Calculations on a (11-20) slab of Ti2CS MAX phase (7.9 Å thin film) with PET-OMat-S (machine-learned potential) yield a surface energy of 2.2 J/m^2.